Simulation summary

According to HSE06 hybrid DFT, substitutional nitrogen (N(Si)) in diamond cubic elemental silicon (charge state +1) has a N–Si distance to the 4 nearest Si neighbors of 2.03 Å and a N–Si stretching force constant for the 4 nearest Si neighbors of 1.9 eV/Å².